Simulation summary

1. zincite (zinc monoxide), complex formed by substitutional silver on the zinc site and substitutional lithium on the zinc site, charge 0, spin 1, about Cs symmetry, nucleus: Zn with 4 O at 1.96 to 1.98 Å, 3.28 Å from the atom with the most spin, mean of 2 alike: DD-PBE0 on HSE06 geometries quadrupole coupling constant of ⁶⁷Zn 6.09 MHz, spin density integrated over the atom's Voronoi cell 0.005 electrons